Computed values

Mg₃ZnS₄ (magnesium zinc sulfide) (space group Pm3̄m, #221) was studied in mBJ, where its theoretical widest gap near the Fermi level equals 1.620 eV and its theoretical gap between filled and empty levels equals 1.620 eV.
In experiments on undoped SiC (6H, P63mc), the band gap is 3.0 eV (300 K). Boron at the silicon position (B_Si) (site 3 of 3) in 6H-silicon carbide (site fraction 1/24) was studied in PBEsol, where its theoretical widest gap near the Fermi level equals 1.691 eV and its theoretical gap between filled and empty levels equals 0.000 eV.